gas-phase dissociative electron attachment e⁻ + AlF3(OMe2) → AlF2(OMe2) + F⁻; PBE0-D3(BJ)//ωB97X-D3(BJ) (remark: not checked against measurements); reaction threshold energy from thermochemistry at 0 K: 3.63 eV
InGaZnO4 in the amorphous state, O atom (bonded to 1 Ga and 2 Zn; 1.71 Å from the defect) at interstitial H (charge -1; as a hydroxyl; nearest metals Ga at 2.4 Å, Ga at 2.4 Å, Zn at 2.6 Å, Zn at 3.1 Å and Zn at 3.1 Å); r²SCAN (remark: not checked against measurements; a learned potential made the glass; metals trap two of the electrons, and in HSE06 such forms are almost never as stable as charge +1; includes a lasting rearrangement of the glass; without the cell's charged background, about 0.2 eV higher per unit of positive charge; with the core hole its sign may differ); O 1s binding energy shift without final-state effects, relative to the O average in the defect-free film: -0.20 eV; change in the atom's initial-state O 1s binding energy on introducing the defect: 0.30 eV
gas-phase dissociative electron attachment e⁻ + Mo(NtBu)(NMe2)2 → Mo(NMe2)2 + NtBu⁻; ωB97M-V//ωB97X-D3(BJ) (remark: not checked against measurements; the double hybrid and the other functionals disagree; a ground state's spin is unsure); reaction threshold energy from thermochemistry at 0 K: 4.33 eV
a free-standing (111) film of 5 cation layers cut from monoclinic (P21/c) ZrO2, with 1 HCl taken up on each face per 49 Å² cell; one-shot HSE06 on r2SCAN+rVV10 orbitals and geometries (remark: not checked against measurements; sensitive to the arrangement of H; the k-mesh can miss a band edge); two-surface average ionization energy (IE): 8.46 eV; E_vac − E_CBM averaged over both faces: 3.28 eV; calculated energy band gap (counting any surface states): 5.2 eV